DFT results

According to r²SCAN+rVV10, W(NtBu)2(NMe2)2 adsorbed on amorphous Si3N4 with 4.3 NH2 and 4.3 NH per nm² (coverage 0.43 per nm², intact) (remark: partly dissociated, with a bond stretched by over 18%; one small patch, and a learned potential made the glass; the surface is metastable, as it has a lower form; a bond of the surface opens) has a sum of the net atomic Bader charges over the adsorbate of -0.09 e and an adsorbate-induced shift of the vacuum level of -0.30 eV.
According to r²SCAN+rVV10 with HSE06 band edges, interstitial Si in ZnTe in F-43m (with the pure elements as reservoirs) (remark: a lower state may be missing; not checked against measurements) has an E_form (EF at midgap) of 4.00 eV and a most stable charge state with the Fermi level at midgap of 0.00 e.
At the DFT-HSE06 level, N on Sb's site in free-standing monolayer antimonene (buckled honeycomb) (remark: such sites, shapes and spins missed their lab check) shows a N_↑ − N_↓ (q = -1) of 1 μB, a N–Sb bond length to the nearest neighbor (q = -1) of 2.14 Å and a q_Bader(N), charge state -1 of -1.44 e.
According to r²SCAN-D4//ωB97X-D3(BJ), the reaction PH2(OH)(g) + e⁻ → PH2⁺(g) + OH⁻(g) + e⁻ (remark: not checked against measurements) has a thermodynamic energy threshold E_thr at 0 K of 12.12 eV.
According to DFT-HSE06, interstitial hydrogen in amorphous InGaZnO4 quenched at 270 K/ps (remark: a learned potential made the glass; not checked against measurements; the RPA puts such levels lower in energy; some of its traps are shallow in r2SCAN, and may ionise in a larger cell) has a σ[ε(+1/-1)] over samples, each charge at its lowest-energy site of 0.25 eV.
According to DFT-r2SCAN, a defect pair of a boron dopant on a gallium site and a fluorine dopant on a nitrogen site in wurtzite GaN (charge +2, Cs symmetry, local vibrational mode: the highest of 9) has a mode kinetic energy fraction on the defect B of 0.67, a squared amplitude of the normalised mass-weighted eigenvector on one N atom at a distance of 1.52 Å from the defect B of 0.15, a fraction of the mode's kinetic energy on an N atom 1.53 Å from the defect's B (larger fraction of 2 such atoms) of 0.10, a kinetic energy distribution (KED) fraction for the more weakly contributing of 2 N atoms located 1.53 Å from the defect B of 0.02 and a polar angle θ of the displacement relative to c (defect B) of 83 degrees.
At the r²SCAN ΔSCF on r²SCAN+rVV10 geometries level, a C atom (bonded to 3 H and C; one of 3 alike) of intact adsorbed NEt3 on bare Mo(110) surface (coverage 0.89 per nm²) (remark: not checked against measurements) shows an initial-state part of the C 1s shift (relative to C bonded to 3 H and C in gaseous NEt3, after adding the adsorbate-free surface's work function) of 1.79 eV.
According to optB88-vdW//r²SCAN+rVV10, the reaction MoO2(acac)2 → MoO2(acac)* + acac* (MoO2(acac)2 = bis(acetylacetonato)dioxomolybdenum) on pristine W(110) (1.48 nm² cell) (remark: not checked against measurements; other bonds change too) has an energy change from isolated reactants to adsorbed products, surface annealed of -5.59 eV.
At the DD-PBE0 level, fluorine substituting for oxygen in amorphous Ga2O3 (at an O site originally bonded to Ga at 1.83 Å, Ga at 1.91 Å, Ga at 1.92 Å, Fermi level at the conduction band minimum, against ½F2 and ½O2) (remark: a learned potential made the glass; not checked against measurements; one site in one model) shows a formation energy in charge state +1 of 1.31 eV.
According to harmonic transition-state theory on RPBE//rev-vdW-DF2, F loss from SiH2F2* to give SiH2F* and F* on Si-terminated C49-TiSi2(021) (a axis shortest, b axis longest) (remark: the reactant is unbound in this method, so this means little) has a log10(k1/s⁻¹), forward step, T = 200 °C of 3.6, a log10(k1/s⁻¹), forward step, T = 300 °C of 5.0 and a log10(k1/s⁻¹), forward step, T = 400 °C of 6.0.
According to RPBE//r²SCAN+rVV10, the reaction HfCp(NMe2)3 → Hf(NMe2)3* + C5H5* (HfCp(NMe2)3 = (cyclopentadienyl)tris(dimethylamido)hafnium) on ruthenium (0001) with 100% of its fcc hollows filled by adsorbed H (1.01 nm² cell) (remark: not checked against measurements) has an energy change from isolated reactants to adsorbed products, surface annealed of 2.74 eV.
According to LAK + defect scattering theory, fluorine in an interstitial position in VSi2 in P6222 (remark: not checked against measurements; only the initial slope, as a whole at.% may add far less) has an average residual resistivity per at.% over crystal directions, dilute limit of 51.7 μΩ cm per at.%.
At the DFT-HSE06 level, a defect pair of a fluorine dopant on an oxygen site and a nitrogen dopant on an oxygen site in rutile SnO2 in P42/mnm (in its lowest form at each charge) (remark: the supercell may bias an open shell's anisotropy; not checked against measurements) shows a hydrostatic strain-induced shift in formation energy for charge state q = +1 at ΔV/V = -1.5%, with EF at the valence band maximum of 72 meV, a hydrostatic strain-induced shift in formation energy for charge state q = +1 at ΔV/V = +1.5%, with EF at the valence band maximum of -72 meV, a change in defect formation energy at -2% biaxial strain in the (001) plane for charge state +1, with the Fermi level at the VBM of 78 meV, a change in defect formation energy at +2% biaxial strain in the (001) plane for charge state +1, with the Fermi level at the VBM of -91 meV, a strain-induced shift in formation energy for charge state q = +1 with EF at the valence band maximum, uniaxial stress along [100], ε = -1% of 6 meV and a strain-induced shift in formation energy for charge state q = +1 with EF at the valence band maximum, uniaxial stress along [100], ε = +1% of -13 meV.
According to HSE06 + Boltzmann transport with a constant mean free path, CaPtGe2 in Immm (r2SCAN structure, axes a < b < c) (remark: not checked against measurements) has a Δρ⊥/ρ0 (orbital, averaged over three axes, Bλ = 100 T·nm) of 2.2 %, a Δρ⊥/ρ0 (orbital, averaged over three axes, Bλ = 1000 T·nm) of 49 %, a longitudinal orbital magnetoresistance Δρ/ρ at Bℓ = 100 T nm, averaged over three axes of 1.3 % and a longitudinal orbital magnetoresistance Δρ/ρ at Bℓ = 1000 T nm, averaged over three axes of 27 %.
At the r²SCAN+rVV10 level, Zr(NMe2)4 adsorbed on α-cristobalite SiO2(101) with 2.4 OSiMe3 and 2.4 OH per nm² (coverage 0.61 per nm², intact) (remark: one of several forms of this termination) shows a min. nonbonded d(Zr···H), Zr in adsorbate, H in surface of 3.03 Å and a largest Δd(Zr-N) on adsorption of 0.015 Å.
According to transition-state theory on RPBE with r²SCAN+rVV10's prefactor, a single Rh adatom on clean TiC(100) (remark: the same calculation in r2SCAN+rVV10 missed its lab check on barriers) has a single-path hopping rate in the most favourable direction at 25 °C of 7.2e+08 s⁻¹, a single-path hopping rate in the most favourable direction at 100 °C of 4.1e+09 s⁻¹, a single-path hopping rate in the most favourable direction at 250 °C of 3e+10 s⁻¹ and a single-path hopping rate in the most favourable direction at 400 °C of 8.9e+10 s⁻¹.
At the r²SCAN+rVV10 level, the reaction Al (second layer) + Si (top layer) → Al (top layer) + Si (second layer) (direct exchange between the top two layers; the two bonded atoms swap places directly, with no adatom or vacancy to help) on clean Si(001)-2x1 with its in-plane lattice constant changed by −1.5% (2.29 nm² cell) (remark: not checked against measurements; the reference surface relaxed to a lower form) shows an energy change of the reaction of -0.41 eV and a reaction energy into the product at the optimal site identified of -0.57 eV.
At the r²SCAN+rVV10//rev-vdW-DF2 level, the reaction 2 NH2* → NH3* + NH* on Hf/N-terminated HfN(100) (remark: the same calculation in rev-vdW-DF2 missed its lab check; the program warned about an electronic state; the top lies below the separated reactants or products) shows an activation barrier with respect to the separately adsorbed reactants of 0.78 eV.
At the DFT-HSE06 level, O interstitial near the SiO2/Si3N4 interface (2.4 Å into the amorphous Si3N4 from interface 1, bonded to 2 Si at charge 0, bonded to 2 Si at charge -2) (remark: one site in one model; this method missed its lab check) shows an effective U for charge state -1 of -0.89 eV.
According to r²SCAN+rVV10, 4H-SiC(0001), with one H on each top Si atom, after adsorbing 1.0 O per nm² (0.98 nm² cell) (remark: from a provisional projection; on the hexagonally stacked one of this polytype's two terraces) has a mean O-Si ICOHP (added O bonded to 1 H and 1 Si) of -8.87 eV, a mean O-Si bond order ICOBI (added O bonded to 1 H and 1 Si) of 0.79, a mean O-H ICOHP (added O bonded to 1 H and 1 Si) of -9.24 eV and a mean O-H bond order ICOBI (added O bonded to 1 H and 1 Si) of 0.80.
At the rev-vdW-DF2 level, the reaction WOCl4* + SiCl3* → WOCl3* + SiCl4* on the Si-terminated tetragonal WSi2(112) surface (remark: this method puts whole depositions too far uphill; the surface itself rearranges) shows a reaction energy for separately adsorbed reactants and products of 0.33 eV.
At the DFT (LDA) level, monoclinic (P21/c) ZrO2 with La on 6.25% and Ge on 3.12% of cation sites and compensating vacancies on 1.56% of O sites (stress-free, one quasi-random Zr29La2GeO63 cell) (remark: not checked against measurements) shows an energy difference from the polar Pca2_1 phase, E − E(Pca2_1) of -15.7 meV per formula unit.
According to scalar-relativistic LDA, an isolated pair of neutral He and Sr atoms (lowest electronic state found, relative to the separate atoms) (remark: not checked against measurements) has an interaction energy at a separation of 1.3 Å of 8.294 eV, an interaction energy at a separation of 1.4 Å of 5.765 eV, an interaction energy at a separation of 1.5 Å of 4.009 eV, an interaction energy at a separation of 1.6 Å of 2.802 eV, an interaction energy at a separation of 1.8 Å of 1.427 eV and an interaction energy at a separation of 2 Å of 0.802 eV.
According to rev-vdW-DF2, the sublimation 1/2 Al2(NHtBu)2Cl4(s) → AlC4Cl2H10N(g) (molecular crystal, space group P21/c, 2 formula units per primitive cell, hypothetical packing copied from the Ga analogue) (remark: this method missed its lab check on differences between like compounds) has a vibrational zero-point energy of the vapour relative to the solid of -5.5 kJ mol⁻¹.
According to r²SCAN ΔSCF on r²SCAN+rVV10 geometries, a C atom (bonded to 3 H and In; one of 2 alike) of gaseous (3-dimethylaminopropyl)dimethylindium (InMe2(dmp)) (isolated molecule) (remark: its lab check passed, but lacked some of these elements) has a binding energy Eb of the carbon 1s level with respect to the vacuum level on a scale anchored to one measured peak of 288.73 eV, a ΔEB(C 1s) relative to C bound to 4 H in CH4(g) of -2.11 eV, a C 1s initial-state shift vs. C bound to 4 H in CH4(g) of -0.65 eV and a screening contribution to the C 1s binding energy shift with respect to C bound to 4 H atoms in gaseous CH4 of -1.46 eV.
According to DFT (LDA), yttrium-doped Ga0.75Sc0.25N, hexagonal BN-like polymorph with planarity enforced, 12.5% cation-site doping (stress-free, one quasi-random Ga30Sc12Y6N48 cell) (remark: not checked against measurements) has a total energy difference with respect to the wurtzite phase of 168.1 meV per formula unit.
According to RPBE//PBE0-D3(BJ), the gas-phase reaction CF3CHCHC(CF3)O → CF3CHCHCO + CF3 (remark: not checked against measurements) has a heat of reaction, ΔH, at 298 K of 256.0 kJ mol⁻¹.
According to B2GP-PLYP-D3(BJ)//ωB97X-D3(BJ), the loss of SH from HSCH2CH2SH to give CH2CH2SH in the gas phase (parent molecule: 1,2-ethanedithiol) (remark: not checked against measurements) has a bond dissociation energy at 0 K of 3.03 eV.
At the transition-state theory on ωB97M(2)//PBE0-D3(BJ) level, the gas-phase reaction AlMe2(iPr) → AlHMe2 + propene (remark: not checked against measurements) shows a log10(k∞/s⁻¹) at 200 °C of -2.5, a log10(k∞/s⁻¹) at 300 °C of 0.1 and a log10(k∞/s⁻¹) at 400 °C of 2.0.
At the RPBE//r²SCAN+rVV10 level, the reaction H2O(g) → OH* + H* (dissociative adsorption) at the two atoms of one dimer (bare As and bare As) on clean GaAs(001) β2(2×4) (the dimer is a top one, 2.55 nm² cell) (remark: not checked against measurements) shows a reactant adsorption energy (negative if bound) of -0.29 eV and a ΔE_rxn from the separated reactants to the product of 1.45 eV.
According to ωB97M-V//ωB97X-D3(BJ), the gas-phase dissociative ionization e⁻ + CH2FCH=CH2 → allyl⁺ + F + 2 e⁻ (parent molecule: 3-fluoropropene, allyl: allyl radical) has a thermodynamic energy threshold E_thr at 0 K of 12.18 eV.
At the scalar-relativistic r²SCAN level, a two-atom system of uncharged Ge and Cs in free space (lowest electronic state found, spin-unrestricted) shows an excess of α over β electrons at an interatomic distance of 2.4 Å of 1, an excess of α over β electrons at an interatomic distance of 2.6 Å of 3 and an excess of α over β electrons at an interatomic distance of 2.8 Å of 3.